DFT results

When trigonal Cd2EuAs2 in P-3m1 is calculated with r²SCAN, the formation energy per atom is -0.8 eV atom⁻¹.

We ran r²SCAN on orthorhombic NbTiO4 in Cmmm and found that its formation energy per atom is -3.0 eV atom⁻¹.

When tetragonal OsScSr2O6 in P4/mmm is calculated with r²SCAN, the formation energy per atom is -2.7 eV atom⁻¹.

We ran r²SCAN on K2NiF4-type MoSr2O4 and found that its formation energy per atom is -2.7 eV atom⁻¹.

We ran r²SCAN+U+rVV10 on double perovskite MoMnBa2O6 and found that its formation energy per atom is -2.7 eV atom⁻¹.

When tetragonal rubidium hexaiodopalladate(IV) (Rb2PdI6) in I4/m is calculated with HSEsol, the formation energy per atom is -0.9 eV atom⁻¹.

When monoclinic TaLuSr2O6 in P2_1/m is calculated with r²SCAN, the formation energy per atom is -3.4 eV atom⁻¹.

We ran r²SCAN on orthorhombic strontium metaborate (SrB2O4) in Pbcn and found that its formation energy per atom is -2.9 eV atom⁻¹.

We ran HSE06 on orthorhombic Li2BO2F in Pmc2_1 and found that its formation energy per atom is -2.7 eV atom⁻¹.

When CdHfS3 in R-3 is calculated with r²SCAN+rVV10, the formation energy per atom is -1.4 eV atom⁻¹.

We ran r²SCAN on cubic KGeP in P-43m and found that its formation energy per atom is -0.3 eV atom⁻¹.

We ran r²SCAN+U on cubic Zr3Fe2Be3O12 in Ia-3d and found that its formation energy per atom is -3.0 eV atom⁻¹.